Computed values

Task: estimate the PBE result for D022 TiAl3 (uniaxial [110] strain of +2%, laterally clamped).
Answer: DOS within ~0.2 eV of EF 0.472 states/eV per atom, mean Fermi speed 4.376 10⁵ m/s, elastic strain energy 4.555 meV per atom and uniaxial normal stress (compression negative) 4.866 GPa

Q: What does r²SCAN give for Mo2CSi (P-6m2)?
A: The lowest ω_opt(Γ) (< 0 if imaginary) is 190.1 cm⁻¹, the phonon contribution to the basal-plane electrical resistivity at 300 K is 29.64 uOhm cm, the 300 K lattice-scattering resistivity along c is 15.93 uOhm cm, the λ is 0.350 and the electron mean free path λ (300 K) is 6.956 nm.